Formula  Symmetry  Method  Softest optical mode frequency at q = 0 (negative if unstable) [cm^-1]
orthorhombic K$_2$FeO$_4$ (potassium ferrate)  Cmcm, no. 63  PET-OMat-S (machine-learned potential)  37.46
rhombohedral CoPd$_2$Cu$_4$  R3m, no. 160  MACE-MPA-0 (machine-learned potential)  46.12